First-principles data

Co2Ti10CN4I3 [P-4m2], wavelength: 555, thickness: 200 | r2SCAN, for the best-conducting or the mean polarisation (remark: above a zero of ε1 at 1.70 eV that is too damped to count) | ħω_p of the lowest plasmon (most conductive polarisation or polarisation average): 14.69 eV
InWO4 [#12], temperature: 600, bands: hse06, carriers: holes, doping: 19 | strained cells' stresses (r2SCAN+U) | AMSET input longitudinal modulus: 336 GPa
ThCuPSe [P3m1] | HSE06 hybrid DFT | computed E_gap: 1.68 eV
tetragonal lead titanium oxide [#99] | r2SCAN+rVV10 | shear modulus G: 53 GPa | Young's modulus (Y): 133 GPa [observed: Young's modulus = 81 GPa (298 K)]